DFT results

According to HSE06-D3(BJ)//r2SCAN+rVV10, the reaction Cl* + H* → HCl(g) (recombinative desorption) at the two atoms of one dimer (Si-Cl and Si-H) on otherwise Cl-covered Si(001)-2×1 (2.36 nm² cell) (remark: r2SCAN+rVV10 missed its lab check on barriers; the saddle may be that of another motion) has an activation barrier of 2.52 eV, a reverse barrier (from the adsorbed products) of 0.12 eV and an overall barrier (largest rise from any state to a later one, desorption included) of 2.99 eV.
According to r2SCAN+rVV10, the etch step (*O)3SiF + H2S(g) → (*O)2SiF(SH) + *OH (H2S breaking the Si-O back bond) on amorphous SiO2 surface with a coverage of 4.1 OH/nm² (Si site with initial bond lengths Si-F 1.58 Å and Si-O 1.60, 1.61, 1.63 Å, breaking the 1.63 Å bond, 1.45 nm² cell) (remark: this method missed its lab check on barriers; one patch of a glass that a learned potential made; one site of one small amorphous model; the reference surface relaxed to a lower form; the surface is metastable, as it has a lower form) has an activation barrier (from the adsorbed state) of 1.90 eV, a transition-state energy (relative to the separated reactants) of 1.48 eV, a reverse barrier of 1.85 eV and an overall barrier (largest rise from any state to a later one) of 1.90 eV.